Computed values

Task: estimate the r²SCAN result for CaInGa4 [P6/mmm].
Answer: states at the Fermi level per eV per atom of its element (Ca 3d) 0.32, states at the Fermi level per eV per atom of its element (In 5s) 0.14, states at the Fermi level per eV per atom of its element (In 5p) 0.15, states at the Fermi level per eV per atom of its element (Ga 4s) 0.046 and states at the Fermi level per eV per atom of its element (Ga 4p) 0.29

Q: What does r²SCAN give for VBa2S3F2 [Pnma, No. 62]?
A: The electron density of states mass is 12 m_e, the effective density of conduction states at 300 K is 1.1e+21 per cm³, the distance to the next conduction band of its spin is 0.00 eV, the distance to the conduction bottom of the other spin is 0.66 eV, the hole mass is 29 m_e and the hole density of states mass is 15 m_e.

Task: estimate the r²SCAN result for CuPt3Pd12 [P4/mmm, No. 123].
Answer: sizes of spin moments (with spin-orbit coupling, Pd) 0.25 μB, sizes of spin moments (with spin-orbit coupling, Pt) 0.26 μB and net spin moment (with spin-orbit coupling) 3.71 μB per formula unit

Q: What does r²SCAN give for Ag2MgY8 [C2/m, No. 12]?
A: The states at the Fermi level per eV per atom of its element (Y 4d) is 0.76 and the states at the Fermi level per eV per atom of its element (Ag 4d) is 0.045.

Q: What does r²SCAN give for SrB2O4 (strontium metaborate) [Cc, No. 9]?
A: The energy of formation is -2.87 eV/atom.

Q: What does r²SCAN give for La3MgIn2 [P-3m1]?
A: The interband ε2 (0.5 eV) is 40, the interband ε2 (0.75 eV) is 29, the interband ε2 (1 eV) is 37, the interband ε2 (1.25 eV) is 36, the interband ε2 (1.5 eV) is 31 and the interband ε2 (2 eV) is 23.

Q: What does r²SCAN+rVV10 give for Hg3Cs2I8 [Cm, No. 8]?
A: The calculated least direct gap is 2.03 eV and the calculated band gap with spin-orbit coupling is 1.77 eV.

Q: What does r²SCAN+rVV10 shifted to the HSE06 gap give for Nb3SIBr6 [P3m1]?
A: The refractive index at long wavelengths is 2.67, the electronic permittivity is 7.14, the refractive index at 589 nm is 2.90, the birefringence at long wavelengths is 0.341, the birefringence at 589 nm is 1.266 and the onset of direct absorption at 1 per μm is 1.59 eV.

Q: What does r²SCAN+rVV10 give for C9H7N5 [P-1]?
A: The energy of formation is 0.12 eV/atom.

Q: What does r²SCAN give for CuNiZrMg [F-43m, No. 216]?
A: The unscreened plasma energy of free electrons is 4.83 eV, the lowest plasmon is 13.91 eV, the sunlight absorbed by an opaque piece is 42 %, the daylight through a 10 nm film is 29 % and the mean interband ε2 from 800 to 2500 nm is 27.

Task: estimate the r²SCAN+rVV10 result for C2H9Ag2N2S3Sb [Pc, No. 7].
Answer: hole density of states mass 9.0 m_e, effective density of valence states at 300 K 6.8e+20 per cm³ and distance to the next valence band 0.00 eV

Task: estimate the r²SCAN+rVV10 result for HgEuGeSe4 [Ama2, No. 40].
Answer: elastic constant (C11) 63.0 GPa, elastic constant (C12) 17.0 GPa, elastic constant (C13) 28.1 GPa, elastic constant (C22) 55.8 GPa, elastic constant (C23) 28.3 GPa and elastic constant (C33) 91.8 GPa

Q: What does r²SCAN give for Al8CoSc2 [P4/mmm, No. 123]?
A: The field gradient Vzz (Sc) is -0.18 ×10²¹ V/m², the field gradient's asymmetry (Sc) is 0.00, the quadrupole coupling size (Sc) is 0.976 MHz, the highest NQR line (Sc) is 0.209 MHz, the field gradient Vzz (Co) is 1.03 ×10²¹ V/m² and the field gradient's asymmetry (Co) is 0.00.

Task: estimate the r²SCAN+rVV10 result for AgY6Te3Se2 [C2/m, No. 12].
Answer: states at the Fermi level per eV per atom of its element (Ag 4d) 0.049, states at the Fermi level per eV per atom of its element (Y 4d) 0.62, states at the Fermi level per eV per atom of its element (Te 5s) 0.006, states at the Fermi level per eV per atom of its element (Te 5p) 0.097 and states at the Fermi level per eV per atom of its element (Se 4p) 0.050

Q: What does r²SCAN give for IrRh2La3 [C2/m, No. 12]?
A: The electrons per atom (filled shells, La 5d) is 2.1, the band centre from the Fermi level (filled shells, La 5d) is -2.38 eV, the electrons per atom (filled shells, La 4f) is 0.2, the band centre from the Fermi level (filled shells, La 4f) is -2.02 eV, the electrons per atom (filled shells, Rh 4d) is 8.4 and the band centre from the Fermi level (filled shells, Rh 4d) is -2.23 eV.

Q: What does r²SCAN+U+rVV10 give for LiIn2CrBr6 [P21/c]?
A: The electrons per atom (filled shells, In 5s) is 2.0, the band centre from the valence band top (filled shells, In 5s) is -2.23 eV, the electrons per atom (filled shells, In 5p) is 0.8, the electrons per atom (filled shells, Cr 3d) is 4.5, the band centre from the valence band top (filled shells, Cr 3d) is -3.22 eV and the electrons per atom (filled shells, Br 4p) is 5.4.